Computed values

Sr2Rh3Zn (R-3m)
functional: SG4
density of electronic states g(E) within roughly 0.4 eV on either side of the Fermi level: 0.920 states/eV per atom

Ba2LaRuO6 (P-1), ε_biax = +1% in the (100) plane
functional: r²SCAN
remark: not the ground state
magnetic moment per atom: 0.30 Bohr magnetons per atom

Ca3PbS4 (P4/mmm), at 2 GPa
functional: r²SCAN
softest optical mode frequency at q = 0 (negative if unstable): 54.37 cm⁻¹
average high-frequency dielectric constant: 6.789
orientationally averaged refractive index in the long-wavelength limit: 2.606

Y3HfZn4 (P4/mmm)
functional: r²SCAN
ρph(300 K) in the ab plane: 52.78 μΩ·cm
c-axis ρe-ph at 300 K: 130.3 μΩ·cm
total EPC strength λ: 0.500
electron mean free path (EMFP) at 300 K: 2.698 nm

BiSbAlS4Br (Cm), ε_biax = -1.6% in the (001) plane
functional: r²SCAN+D3(BJ)
unit-cell parameter a: 11.86 Å
lattice parameter b: 3.667 Å
lattice parameter c: 9.543 Å
density: 5.075 g/cm^3
mean nearest-neighbour distance: 2.539 Å
distance from aluminum to the closest atom in its first coordination shell: 2.388 Å

Nb4SeS3 (P-6m2)
functional: PET-OMAD-S (machine-learned potential)
elastic constant C44: 114.9 GPa
frequency of the highest optical mode at Γ in the computed cell: 353.9 cm⁻¹
formation energy referenced to the P-6m2 phases of NbS and NbSe: 2.971 meV atom⁻¹
Voigt-Reuss-Hill Poisson ratio ν_VRH: 0.307
vL (polycrystal): 6.017 km/s
transverse acoustic velocity vT in polycrystalline form: 3.176 km/s

Sc2HfCu (P4/mmm), [001] axis strained uniaxially by +0.5%
functional: PBEsol
cell volume per atom: 19.4 A^3/atom

MgCdPb2N4 (I-4)
functional: HSE06
computed min. direct gap: 0.255 eV